| Crystal | System | Theory | Remark | Result |
|---|---|---|---|---|
| w-AlN | Ga-Y pair (Ga_Al–Y_Al), net charge 0 e | r²SCAN | such values missed their lab check, which had only other elements | aluminum 2p initial-state core-level shift (CLS) in binding energy with respect to the pristine crystal, for the one atom with the lower value among 2 inequivalent types 3.9 Å from the center of the defect -0.05 eV; initial-state Al 2p core-level binding energy shift relative to the pristine crystal for an atom 3.9 Å from the defect center (higher value of 2 inequivalent site types at that distance) 0.05 eV; initial-state contribution to the Al 2p XPS binding-energy shift from the pristine crystal, averaged over 4 atoms 4.5 Å from the defect centre -0.05 eV; ΔEB(Al 2p) w.r.t. perfect bulk (initial-state approx., 1 atom, 5.6 Å from defect center) -0.20 eV; ΔEB(Al 2p) w.r.t. perfect bulk (initial-state approx., 1 atom, 6.2 Å from defect center) 0.26 eV |
| corundum (Al2O3) | Ga-vacancy pair (Ga_Al–V_O), net charge -2 e | r²SCAN | such values missed their lab check, which had only other elements | ΔEB(Al 2p) w.r.t. perfect bulk (initial-state approx., 1 atom, 2.5 Å from defect center) -1.71 eV; initial-state ΔBE(Al 2p) w.r.t. perfect crystal (one atom at r = 2.8 Å from defect center, 3rd highest value of 3 site types at this r) -2.00 eV; initial-state Al 2p core-level shift (ΔBE) from pristine bulk for one atom in the shell 2.8 Å from the defect center, ranked 2nd of the shell's 3 site classes by decreasing value -1.21 eV; initial-state ΔEB(Al 2p), defective minus perfect crystal, for a single atom 2.8 Å from the defect centre (highest signed value of 3 site types there) -0.70 eV; ΔEB(Al 2p) w.r.t. perfect bulk (initial-state approx., 1 atom, 3.0 Å from defect center) -0.48 eV; ΔEB(Al 2p) w.r.t. perfect bulk (initial-state approx., 1 atom, 3.1 Å from defect center) -1.09 eV |